First-principles data

r²SCAN ΔSCF on r²SCAN+rVV10 geometries run on hydroxylated α-Al2O3(0001) surface with 15.3 bridging OH groups per nm², F atom (in F4P; bonded to P; F-P 1.59 Å; one of 2 alike) of reacted PF5 (split into F4HOP (with OH from the slab, with no bond to the surface) and F (on Al)), coverage 0.73 per nm² (remark: its lab check passed, but had no case like this; other products may be lower) finished: fluorine 1s ionisation energy referred to the adsorbate-free surface's vacuum level after calibration against a single measured line = 691.50 eV
PBEsol ΔSCF on r²SCAN+rVV10 geometries run on a-HfO2 (6.7 OH/nm²), F atom (bonded to C; one of 3 alike) of intact adsorbed CF3COOH, coverage 0.84 per nm² (remark: its lab check passed, but had no case like this; one small patch, and a learned potential made the glass; at best metastable, as a reacted form is lower; a bond of the surface opens) finished: fluorine 1s ionisation energy referred to the adsorbate-free surface's vacuum level after calibration against a single measured line = 692.50 eV
r²SCAN ΔSCF on r²SCAN+rVV10 geometries run on amorphous SiO2 with 4.1 OH per nm², F atom (in FXe; bonded to Xe) of reacted XeF2 (split into FXe (on O) and F (on Si)), coverage 0.69 per nm² (remark: its lab check passed, but had no case like this; one small patch, and a learned potential made the glass; the surface is metastable, as it has a lower form; other products may be lower; less sure, as electrons probably drifted into a level that the hole pulls down) finished: fluorine 1s ionisation energy referred to the adsorbate-free surface's vacuum level after calibration against a single measured line = 690.01 eV
PBEsol ΔSCF on r²SCAN+rVV10 geometries run on H-terminated Si(111) (one H per top-layer Si atom), F atom (bonded to Si of the surface) of reacted NF3 (split into F2N (on Si) and F (on Si)), coverage 0.87 per nm² (remark: other products may be lower) finished: fluorine 1s ionisation energy referred to the adsorbate-free surface's vacuum level after calibration against a single measured line = 690.33 eV
r²SCAN ΔSCF on r²SCAN+rVV10 geometries run on pristine copper (111) substrate, F atom (bonded to Hf, and to Cu of the surface; one of 2 alike) of intact adsorbed HfF4, coverage 1.14 per nm² (remark: its lab check passed, but had no case like this) finished: F 1s core-level binding energy relative to E_F (calibrated against one experimental peak) = 684.13 eV
r²SCAN ΔSCF on r²SCAN+rVV10 geometries run on pristine molybdenum (110) substrate, F atom (bonded to C, and to Mo of the surface; F-C 1.45 Å, F-surface Mo 2.34 Å; one of 2 alike) of intact adsorbed hexafluorobutadiene, coverage 0.89 per nm² (remark: its lab check passed, but had no case like this; at best metastable, as a reacted form is lower) finished: F 1s core-level binding energy relative to E_F (calibrated against one experimental peak) = 685.87 eV
HSE06 ΔSCF on r²SCAN+rVV10 geometries run on amorphous Si3N4 with areal densities of 4.3 × 10¹⁴ NH2/cm² and 4.3 × 10¹⁴ NH/cm², F atom (bonded to Si of the surface; accepting an H bond from F) of reacted NF3 (split into N2 (with N from the slab, with no bond to the surface), 2 × F (on Si) and HF (with H from the slab, with no bond to the surface)), coverage 0.86 per nm² (remark: its lab check passed, but had no case like this; one small patch, and a learned potential made the glass; the surface is metastable, as it has a lower form; other products may be lower) finished: fluorine 1s ionisation energy referred to the adsorbate-free surface's vacuum level after calibration against a single measured line = 688.98 eV
PBEsol ΔSCF on r²SCAN+rVV10 geometries run on bare, unpassivated (110) RuAl, F atom (bonded to Si; one of 2 alike) of intact adsorbed SiF2, coverage 1.00 per nm² (remark: its lab check passed, but had no case like this) finished: F 1s core-level binding energy relative to E_F (calibrated against one experimental peak) = 684.94 eV